DFT-r2SCAN gives cubic AlCoIrMn [F-43m, No. 216] a density of states within about 0.2 eV of the Fermi level of 0.486 states/eV per atom, a mean Fermi velocity of 2.111 10⁵ m/s, a spin polarisation near the Fermi level of 50.57 %, a shear modulus (Hill average) of 110.7 GPa, a Young's modulus (Hill average) of 281.2 GPa and an elastic constant C11 of 297.1 GPa.

MACE-MPA-0 (machine-learned potential) gives the (110) face of tetragonal Al$_5$Ir$_4$Ti [P4/mmm, No. 123] (8.3 Å film) a surface energy of 1.82 J/m².

DFT-HSE06 predicts that Ag2Cu2AlInGa2Se4Te4 [C2] has a volume of 27.1 Å³ per atom.

DFT-r2SCAN gives LaRh2GaGe [I4mm] a density of states within about 0.4 eV of the Fermi level of 0.474 states/eV per atom.

DFT-PBEsol predicts that a (001)-cut slab of AlNi$_2$Pt$_6$ (about 8 Å thick (on the ordered crystal's own axes), with Pd for the outermost Pt) has a work function of 4.83 eV.

HISS gives Pb incorporated on the Sn sublattice (site 2 of 2) in orthorhombic SnGeO$_4$ [Pmmm, No. 47] (1 in 6) a computed widest gap near the Fermi level of 3.473 eV and a computed gap between filled and empty levels of 3.473 eV.

DFT (LDA) gives monoclinic ZnCd$_2$MgO$_4$ [P2/m, No. 10] a computed widest gap near the Fermi level of 0.434 eV and a computed gap between filled and empty levels of 0.434 eV.

DFT-r2SCAN gives the neutral Sn vacancy in tetragonal SnSiGe$_2$ [P-4m2, No. 115] (32-atom cell) a mean outward shift of the defect site's first shell of neighbours of -0.497 Å and a largest shift of a host atom of 0.595 Å.

DFT-HSE06 gives the (001) face of orthorhombic CrCaO$_3$ [Pnma, No. 62] (5.2 Å film) (remark: not the ground state) a net magnetic moment of 0.40 μB per atom.

MACE-MPA-0 (machine-learned potential) gives tetragonal Bi$_2$Ba [I4$_1$/amd, No. 141] an elastic constant C44 of 7.44 GPa, a Poisson's ratio (Hill average) of 0.430, a longitudinal speed of sound in a polycrystal of 2.212 km/s, a transverse speed of sound in a polycrystal of 0.773 km/s and an elastic Debye temperature of 78.22 K.

DFT-r2SCAN predicts that orthorhombic Fe$_4$NbB$_2$ [Cmmm, No. 65] has a density of states within about 0.2 eV of the Fermi level of 0.806 states/eV per atom.

OFR2 gives Au substituting for Zn (12-fold site) in Zr3Zn3N [Fd-3m] (1 in 12) (remark: doubtful: it includes the strain energy of another functional's geometry) a substitution energy of -0.46 eV.